According to LDA, Ca3STe2 [P-3m1] has a calculated smallest direct gap of 2.257 eV.
At the PET-OMAD-S (machine-learned potential) level, Al3As3GaSb [R3m] shows a bulk modulus of 61 GPa.
At the HSE06 level, indium aluminum antimonide (InAl5Sb6) [P3m1] shows a calculated band gap of 1.2 eV.
According to LDA, Pb3Se4Sn2Te [R3m] ([0001]–[1-100] shear strain: +4.5%) has an energy relative to the unstrained cell of 8.822 meV/atom and a shear stress of 2.287 GPa.
At the PET-MAD-S 1.6 (machine-learned potential) level, Co2Cu2In2TiZr [P-4m2] (+1.6% equibiaxial strain in (110), other strain components zero) shows a lowest optical phonon at the zone centre (negative if imaginary) of 48.22 cm⁻¹.
According to WC, Nb2Pd intermetallic [I4/mcm] has a lowest optical phonon at the zone centre (negative if imaginary) of 80.76 cm⁻¹.
At the r2SCAN level, CHf2N [Pmmn] shows a volume of 12 Å³/atom.
At the PBEsol level, Ga2SiS [I-42d] shows a bulk modulus of 67 GPa.